{"compound": "interstitial H defect in the near-interface region of an amorphous SiO2/monolayer MoS2 stack", "system": "z = 7.7 Å into a-SiO2 (z = 0 at interface 2), nearest bonded atoms 1 O at q = +1 and 1 Si at q = -1", "method": "HSE06+D3(BJ)", "remark": "one site in one model; shallow levels aren't counted", "stable charge with the Fermi level at the VBM of monolayer MoS2 [e]": 1, "stable charge with the Fermi level at the CBM of monolayer MoS2 [e]": -1}
{"compound": "an O vacancy with added 2 H near the interface of amorphous Al2O3 on monolayer MoS2", "system": "1.5 Å into the amorphous Al2O3 from interface 1", "method": "HISS", "remark": "one site in one model; shallow levels aren't counted; the passivant doesn't stay bonded at the defect; includes a wider rearrangement of the stack", "stable charge with the Fermi level at the VBM of monolayer MoS2 [e]": 4, "stable charge with the Fermi level at the CBM of monolayer MoS2 [e]": 2}